DFT results

Calculations on the (11-20) face of Co2PSbZr2 in R3m, rhombohedral (4.2 Å film) with PBE yield an average nearest-neighbor distance of 2.333 Å, an extent of the slab's atomic coordinates along the surface normal of 2.620 Å and a shortest interatomic distance d_min of 2.222 Å.
Calculations on the (100) face of Al4CuPt in I422, tetragonal (12.1 Å film) with LDA yield an average nearest-neighbor distance of 2.489 Å, an extent of the slab's atomic coordinates along the surface normal of 10.70 Å and a shortest interatomic distance d_min of 2.449 Å.
With PBEsol, we obtain for the (001) face of CN2Nb2Ta in Immm, orthorhombic (18.7 Å film) an average nearest-neighbor distance of 2.149 Å, an extent of the slab's atomic coordinates along the surface normal of 17.03 Å and a shortest interatomic distance d_min of 2.064 Å.
Calculations on the (001) surface of GeSiO4 in P2/c (9.3 Å film) with PBE yield an average nearest-neighbor distance of 1.736 Å, an extent of the slab's atomic coordinates along the surface normal of 9.001 Å and a shortest interatomic distance d_min of 1.642 Å.
With PBEsol, we obtain for the (001) face of CN2Ti3 in Immm, orthorhombic (18.0 Å film) an average nearest-neighbor distance of 2.079 Å, an extent of the slab's atomic coordinates along the surface normal of 16.37 Å and a shortest interatomic distance d_min of 2.007 Å.
With PBE, we obtain for the (111) face of In3Mg in Pm-3m, cubic (8.0 Å film) an average nearest-neighbor distance of 3.228 Å, an extent of the slab's atomic coordinates along the surface normal of 5.485 Å and a shortest interatomic distance d_min of 3.176 Å.
With PBEsol, we obtain for the (100) face of Ga3Zr in I4/mmm, tetragonal (7.7 Å film) an average nearest-neighbor distance of 2.732 Å, an extent of the slab's atomic coordinates along the surface normal of 6.050 Å and a shortest interatomic distance d_min of 2.708 Å.
With PBEsol, we obtain for the (10-10) face of C2TaTi in R-3m, rhombohedral (5.4 Å film) an average nearest-neighbor distance of 2.013 Å, an extent of the slab's atomic coordinates along the surface normal of 4.211 Å and a shortest interatomic distance d_min of 2.001 Å.
Calculations on the (11-20) surface of In2PAs in R3m (8.6 Å film) with PBE yield an average nearest-neighbor distance of 2.584 Å, an extent of the slab's atomic coordinates along the surface normal of 7.164 Å and a shortest interatomic distance d_min of 2.551 Å.
With PBEsol, we obtain for the (010) face of As4Ga5Sb in Cm, monoclinic (4.1 Å film) an average nearest-neighbor distance of 2.422 Å, an extent of the slab's atomic coordinates along the surface normal of 3.115 Å and a shortest interatomic distance d_min of 2.396 Å.
Calculations on the (100) surface of InGa2As3 in I-4m2 (10.4 Å film) with PBE yield an average nearest-neighbor distance of 2.522 Å, an extent of the slab's atomic coordinates along the surface normal of 9.002 Å and a shortest interatomic distance d_min of 2.461 Å.
With r2SCAN, we obtain for the (100) face of MoN2Ti3 in Imm2, orthorhombic (6.2 Å film) an average nearest-neighbor distance of 2.008 Å, an extent of the slab's atomic coordinates along the surface normal of 4.476 Å and a shortest interatomic distance d_min of 1.955 Å.
Calculations on the (111) face of ThTl3 in Pm-3m, cubic (11.0 Å film) with r2SCAN yield an average nearest-neighbor distance of 3.285 Å, an extent of the slab's atomic coordinates along the surface normal of 8.717 Å and a shortest interatomic distance d_min of 3.239 Å.
With PBEsol, we obtain for the (100) face of NbO4Ti in I-4m2, tetragonal (5.9 Å film) an average nearest-neighbor distance of 1.900 Å, an extent of the slab's atomic coordinates along the surface normal of 4.541 Å and a shortest interatomic distance d_min of 1.796 Å.
With PBEsol, we obtain for the (11-20) surface of MgZnO2 in R-3m (4.5 Å film) an average nearest-neighbor distance of 2.011 Å, an extent of the slab's atomic coordinates along the surface normal of 2.927 Å and a shortest interatomic distance d_min of 1.996 Å.
With PBEsol, we obtain for the (010) surface of CuAl3 in C2/m (5.6 Å film) an average nearest-neighbor distance of 2.588 Å, an extent of the slab's atomic coordinates along the surface normal of 4.272 Å and a shortest interatomic distance d_min of 2.526 Å.